Simulation summary

crystal & symmetry & case & functional & remark & result \\
\hline
rhombohedral Sb$_2$Te$_3$ & R$\bar{3}$m, #166 & bromine-on-tellurium substitution (Br$_{Te}$) (3-fold site), on 1 of 21 sublattice sites & PBE+D3(BJ) & - & lattice parameter a 4.305 Å; cell parameter along the c axis 29.74 Å; average of the 3 shortest interatomic distances from the doping site 3.085 Å; per-atom volume change ΔV/V$_0$ 0.074 % \\
PtPdSi2 & Pmc21 & (010) surface, 18.3 Å film & MACE-MPA-0 (machine-learned potential) & - & surface energy per unit area 1.75 J m-2 \\
CrMo$_3$ & Fm$\bar{3}$m, #225 & - & DFT-PBE & - & enthalpy of formation 0.05 eV per atom \\
Na$_2$PtAs$_2$ & Cmcm, #63 & - & PET-OMat-S (machine-learned potential) & - & maximum zone-centre phonon frequency ω$_{max}$ of the modelled cell 244.8 cm-1 \\
AuAl & - & (100)-oriented film, film thickness ~13 Å & DFT-PBE & - & density of electronic states g(E) within roughly 0.2 eV on either side of the Fermi level 0.273 states/eV per atom \\
Cs$_2$GeCl$_6$(111) surface & Fm$\bar{3}$m, #225 & d$_{slab}$ = 11.4 Å & DFT (LDA) & - & EA 4.62 eV \\
ScInGaN$_3$(11$\bar{2}$0) surface & P3m1, #156 & d$_{slab}$ = 9.5 Å & DFT-PBEsol & - & average distance from each atom to its closest neighbor 2.059 Å; slab thickness between the outermost nuclei 8.263 Å; separation of the closest pair of atoms 1.917 Å \\
CsRbO$_6$Cl$_2$ & R3m, #160 & - & DFT-PBE & - & density 3.048 g/cm³; average distance from each atom to its closest neighbor 1.840 Å; lattice parameter a 6.238 Å; average distance from Rb to its 9 nearest neighbors 3.191 Å; average distance from Cs to its 9 nearest neighbors 3.258 Å \\
ZnAl & R-3m & (11-20) surface, 5.7 Å film & DFT-PBE & doubtful: the k-mesh, or the interpolation on it, may be too coarse & density of electronic states g(E) within roughly 0.2 eV on either side of the Fermi level 0.331 states/eV per atom \\
Cd$_2$Zn$_5$STe$_6$ & R3m, #160 & gallium-on-zinc substitution (Ga$_{Zn}$) (site 2 of 5), x_Ga = 20% & DFT-PBE & - & lattice parameter a 4.439 Å; cell parameter along the c axis 75.04 Å; average of the 4 shortest interatomic distances from the doping site 2.647 Å; per-atom volume change ΔV/V$_0$ 1.813 % \\
InTe & I4/mcm, #140 & gallium-on-indium substitution (Ga$_{In}$) (10-fold site), on 1 of 16 sublattice sites & DFT-PBEsol & - & lattice parameter a 8.278 Å; cell parameter along the c axis 7.070 Å; average of the 10 shortest interatomic distances from the doping site 3.467 Å; per-atom volume change ΔV/V$_0$ -0.824 % \\
ZrGe$_2$Si$_3$O$_{12}$ & P1, #1 & - & DFT-PBEsol & - & enthalpy of formation -2.50 eV per atom \\